According to r2SCAN on r2SCAN+rVV10 geometries, a surface O atom (bonded to 3 Hf, and to Zr of the adsorbate; 1.5 Å below the adsorbate-free surface's top heavy atom) beside the adsorbed product of the step O-H* + O-Zr(NMe2)3* → (O)2Zr(NMe2)2* + HNMe2 (earlier: Zr(NMe2)4 binds at O-H and loses NMe2 as HNMe2) on hydroxylated (-111) surface of monoclinic HfO2 with 2.3 terminal and 2.3 bridging OH groups per nm² (adsorbed at an areal density of 0.76/nm²) (remark: the product may have lower forms) has a net Bader charge of the oxygen atom in the ground state of -1.37 e and a Bader charge on O in the core-hole state, including the charge of the hole of -0.83 e.